formula; symmetry; case; theory; remark; result
hexagonal NNi3; P6322; (10-10)-plane biaxial strain: +2.4%; BEEF-vdW; -; "density of states within about 0.2 eV of the Fermi level 0.672 states/eV per atom; energy relative to the unstrained cell 8.912 meV/atom; mean in-plane stress, positive in tension 5.706 GPa"
tetragonal HfSn2; I4/mmm; with the lattice vectors of NbSn2; r²SCAN+rVV10+SOC; -; "density of states within about 0.2 eV of the Fermi level 0.748 states/eV per atom; mean Fermi velocity 5.502 10⁵ m/s"
hexagonal IrLu; P63/mmc; +1.2% strain applied along the [0001] axis; DFT-HSE06; -; "density of states within about 0.2 eV of the Fermi level 0.442 states/eV per atom; mean Fermi velocity 3.784 10⁵ m/s; energy relative to the unstrained cell 0.963 meV/atom; uniaxial stress, positive in tension 0.806 GPa"
tetragonal NiTa2; I4/mmm; -; DFT-r2SCAN; -; "density of states within about 0.2 eV of the Fermi level 0.963 states/eV per atom; mean Fermi velocity 3.871 10⁵ m/s"
Hf2GaSi3; R-3m; on the lattice of Hf2GaAl3; WC; -; density of states within about 0.2 eV of the Fermi level 0.571 states/eV per atom
hexagonal CrIr3Mn3V; P-6m2; -; DFT-HSE06; doubtful: a missing or small moment may come from starting with too little spin, or none; density of states within about 0.2 eV of the Fermi level 0.955 states/eV per atom
cubic CScZr3; Pm-3m; with the lattice vectors of ScZr3O; SOGGA11; doubtful; density of states within about 0.2 eV of the Fermi level 0.973 states/eV per atom
tetragonal Nb2PdPt; I4/mmm; with the lattice vectors of Nb2PtNi; DFT-r2SCAN; -; "density of states within about 0.2 eV of the Fermi level 0.616 states/eV per atom; mean Fermi velocity 5.986 10⁵ m/s; Drude plasma energy (mean over directions) 6.970 eV; Drude plasma energy (in the basal plane) 7.083 eV; Drude plasma energy (along c) 6.739 eV; resistivity times mean free path, ρλ (mean over directions) 7.693 10⁻¹⁶ Ω m²"
Cu2ZnSnSe2Te2; Fmm2; -; DFT (LDA); -; density of states within about 0.2 eV of the Fermi level 0.119 states/eV per atom
cubic Au4LaPd; F-43m; -; TM; -; density of states within about 0.2 eV of the Fermi level 0.542 states/eV per atom
rhombohedral Ba2Rh2Zn; R-3m; biaxially strained by -2.4% in the (0001) plane, cell otherwise fixed; DFT-PBEsol; doubtful: the cells may differ in a second way, such as a distortion that only some of them made, so their differences needn't come from the stated change; "density of states within about 0.2 eV of the Fermi level 0.797 states/eV per atom; mean in-plane stress, positive in tension -1.143 GPa"
monoclinic AsBi2PSc4; P2/m; -; WC; -; density of states within about 0.2 eV of the Fermi level 0.288 states/eV per atom
MnFe2Ga; Fm-3m; -; PBEsol+SOC; not the ground state; "density of states within about 0.2 eV of the Fermi level 0.428 states/eV per atom; largest spin moment on one atom 2.339 μB; largest orbital moment on one atom, in size 0.009 μB"
hexagonal PtTe2Ti6; P-62m; -; PBEsol+SOC; -; density of states within about 0.2 eV of the Fermi level 0.751 states/eV per atom
orthorhombic Ba2BiIn6Sb; Amm2; -; DFT-r2SCAN; -; density of states within about 0.2 eV of the Fermi level 0.367 states/eV per atom
trigonal Mo4Nb2W3; P-3m1; (0001)-plane biaxial strain: +1%; DFT-r2SCAN; -; "density of states within about 0.2 eV of the Fermi level 0.448 states/eV per atom; energy relative to the unstrained cell 4.101 meV/atom; mean in-plane stress, positive in tension 3.984 GPa"
hexagonal HfReSi; P-62m; with the lattice vectors of TaReSi; DFT-r2SCAN; -; density of states within about 0.2 eV of the Fermi level 0.232 states/eV per atom
trigonal Al2BaHg2Mg; P-3m1; -; AM05; -; density of states within about 0.2 eV of the Fermi level 0.434 states/eV per atom
cubic Cu4PdYb; F-43m; -; DFT-HSE06; doubtful; density of states within about 0.2 eV of the Fermi level 0.220 states/eV per atom
tetragonal CuPtZr4; I422; -; r²SCAN+rVV10; -; density of states within about 0.2 eV of the Fermi level 0.977 states/eV per atom
Ta5Ni2; I4/mmm; on the lattice of Ta5Pd2; r²SCAN+rVV10; -; density of states within about 0.2 eV of the Fermi level 0.981 states/eV per atom
Ti5Al2; C2/m; at 3 GPa; optB88-vdW; -; density of states within about 0.2 eV of the Fermi level 1.061 states/eV per atom
BaLaAu2As2; P-3m1; on the lattice of BaLaNi2As2; DFT-HSE06; -; density of states within about 0.2 eV of the Fermi level 0.261 states/eV per atom
MgPd2Cd; Fm-3m; -; MVS; -; "density of states within about 0.2 eV of the Fermi level 0.390 states/eV per atom; mean Fermi velocity 8.609 10⁵ m/s"